Computed values

Formula & Symmetry & Method & Remark & Result \\
\hline
Ba2CaCu2ZnO6 & P4/mmm & r2SCAN & - & bulk modulus B0 89 GPa \\
Y4Si7 & C2/m & r2SCAN & - & resistivity × MFP, worst axis 34.2 ×10⁻¹⁶ Ω m² \\
Pt6B & C2/c & r2SCAN & - & modulus of rigidity (G) 16.6 GPa; elastic modulus 48.6 GPa; Poisson ratio 0.47; D_calc 19.5 g/cm3; modulus of hydrostatic compression 248 GPa; universal anisotropy index (5G_V/GR + KV/KR − 6) 0.80 \\
Ag6Zn6In & P6/mmm & r2SCAN & - & number of electrons in occupied 4d states per Ag atom 9.9; normalized first moment of the occupied Ag 4d projected density of states about EF -5.16 eV; number of electrons in occupied 3d states per Zn atom 10; normalized first moment of the occupied Zn 3d projected density of states about EF -7.84 eV; number of electrons in occupied 5s states per In atom 1.6; normalized first moment of the occupied In 5s projected density of states about EF -5.26 eV \\
SrZr2Pt2 & I4/mmm & r2SCAN & - & nearest-neighbour spacing d(Pt–Pt) 2.69 angstrom; dNN(Zr–Pt) 2.71 angstrom; dNN(Sr–Pt) 3.58 angstrom \\
LiCu3TiSe4 & P-43m & r2SCAN & - & CBM effective mass 1.60 m_e \\
Ti3Mn4Si4 & Immm & r2SCAN & - & average partial charge on titanium by Bader partitioning 1.38 e; average partial charge on manganese by Bader partitioning -0.02 e; average partial charge on silicon by Bader partitioning -1.01 e \\
AuZnGa4 & P222 & r2SCAN & - & number of electrons in occupied 4p states per Ga atom 2.1; normalized first moment of the occupied Ga 4p projected density of states about EF -4.16 eV \\
LaAc3Cr4O12 & Pm & r2SCAN+U & - & magnetization M 0.0 μB per atom \\
CsRhP2S7 & C2 & r2SCAN+rVV10 & - & average partial charge on cesium by Bader partitioning 0.85 e; average partial charge on rhodium by Bader partitioning 0.64 e; average partial charge on phosphorus by Bader partitioning 1.54 e; average partial charge on sulfur by Bader partitioning -0.65 e \\
GdCuPb & P6_3mc & r2SCAN & - & Vzz at the Gd nucleus -2.65 ×10²¹ V/m²; asymmetry parameter η of the Gd EFG tensor 0.00; magnitude of the Gd quadrupole coupling constant 81.4 MHz; highest Gd NQR frequency 40.7 MHz; Vzz at the Cu nucleus 0.21 ×10²¹ V/m²; asymmetry parameter η of the Cu EFG tensor 0.39 \\
TlHg2UBr6 & Fm-3m & r2SCAN+U & - & volume 42 Å³ per atom \\
YAgHfS4 & Imma & r2SCAN shifted to the HSE06 gap & - & theoretical absorption onset relative to the band gap 0.31 eV; direct absorption edge (α = 10 μm⁻¹) 3.31 eV; direct optical absorption coefficient α at λ = 589 nm 2.1 per μm; ideal solar conversion efficiency of a 0.5 micron thick PV cell without phonon-assisted absorption 19.3 % \\
Y5O4F7 & C2 & r2SCAN shifted to the HSE06 gap & - & refractive index at 589 nm normal to the ab plane 1.72; RI at 589 nm (along b) 1.75; na(589 nm) 1.75 \\
Rb2HgF5 & C2/c & r2SCAN & - & electron effective mass along [100] 25 m_e \\
CaLaMnNbO6 & Pc & r2SCAN+U & - & largest local spin moment inside an integration sphere 3.98 μB; energy of the most stable non-altermagnetic spin configuration with respect to the most stable altermagnetic one -1.2 meV per magnetic atom \\
Sr5CaSb4 & C2/m & r2SCAN+rVV10 shifted to the HSE06 gap & - & theoretical absorption onset relative to the band gap 0.29 eV; direct absorption edge (α = 10 μm⁻¹) 1.95 eV; direct optical absorption coefficient α at λ = 589 nm 17 per μm; ideal solar conversion efficiency of a 0.5 micron thick PV cell without phonon-assisted absorption 11.2 % \\
Cs2USbS6 & R-3m & r2SCAN+rVV10 & - & energy above the hull (EAH) 57 meV atom⁻¹; cohesive energy 4.02 eV atom⁻¹; D_calc 4.69 g/cm3; ΔEf with SOC -1.148 eV atom⁻¹ \\
CsBi4F13 & I-4 & r2SCAN & - & number of electrons in occupied 2p states per F atom 5.6; centre of gravity of the occupied F 2p states with respect to the top of the valence band -2.13 eV \\
CaAu2Sn2 & P4/nmm & r2SCAN & - & bare Drude plasma energy 5.35 eV; minimum unscreened plasma energy over polarizations 5.20 eV; lowest volume plasmon energy Ep 12.09 eV; −ε′/ε″ (633 nm) 0.12; αs (opaque sample) 37 %; VLT (10 nm film) 31 % \\
SrTeO4 (strontium tellurate) & P2/c & r2SCAN & - & Vzz at the Sr nucleus -7.78 ×10²¹ V/m²; asymmetry parameter η of the Sr EFG tensor 0.51; magnitude of the Sr quadrupole coupling constant 57.3 MHz; highest Sr NQR frequency 9.36 MHz; Vzz at the Te nucleus 14.4 ×10²¹ V/m²; asymmetry parameter η of the Te EFG tensor 0.78 \\
In2WO4 & P-3m1 & r2SCAN+U & - & Vzz at the W nucleus -0.58 ×10²¹ V/m²; asymmetry parameter η of the W EFG tensor 0.00 \\
Ba3MgTaNbO9 & P3m1 & r2SCAN & - & number of electrons in occupied 5p states per Ba atom 5.9; centre of gravity of the occupied Ba 5p states with respect to the top of the valence band -10.29 eV; number of electrons in occupied 5d states per Ta atom 2.4; centre of gravity of the occupied Ta 5d states with respect to the top of the valence band -3.20 eV; number of electrons in occupied 4d states per Nb atom 2.6; centre of gravity of the occupied Nb 4d states with respect to the top of the valence band -3.30 eV \\
Cr3V(PO4)6 & P1 & r2SCAN+U & - & single-crystal elastic constant C24 -1.3 GPa; single-crystal elastic constant C25 0.2 GPa; single-crystal elastic constant C26 0.8 GPa; single-crystal elastic constant C34 -5.5 GPa; single-crystal elastic constant C35 2.3 GPa; single-crystal elastic constant C36 0.1 GPa \\
NaVO(PO4) & P21/c & r2SCAN+U & - & bulk modulus B0 100 GPa \\
Au7Bi2 & R-3m & r2SCAN & - & average partial charge on gold by Bader partitioning -0.18 e; average partial charge on bismuth by Bader partitioning 0.64 e \\
Y2Sc2Ge2C & I4/mmm & r2SCAN & metallic, and in good metals electrons carry most of the heat & Pugh's ratio B/G 1.30; compressional wave velocity 6.19 km s⁻¹; vt 3.81 km s⁻¹; Debye velocity 4.21 km s⁻¹; Debye temperature 456 K; minimum phonon thermal conductivity 1.0 W/m·K \\
LiBaGaSb2 & I-4m2 & r2SCAN+rVV10 shifted to the HSE06 gap & - & no(589 nm) 3.82; refractive index along the c axis at 589 nm 4.27 \\
La5CoAg2 & Pbam & r2SCAN & - & magnetization M 0.0 μB per atom \\
SrCu3S3 & P63/m & r2SCAN & - & hyperbolic bandwidth 0.28 eV; average imaginary part of the interband relative permittivity (800–2500 nm) 6.6 \\
MnNp2N3 & Immm & r2SCAN & - & Mn 3d contribution to N(EF) in states per eV per Mn atom 0.19; Np 6d contribution to N(EF) in states per eV per Np atom 0.11; Np 5f contribution to N(EF) in states per eV per Np atom 0.62; N 2p contribution to N(EF) in states per eV per N atom 0.028 \\
BaIn2PaCl8 & Pmmm & r2SCAN+rVV10 & - & magnetization M 0.0 μB per atom \\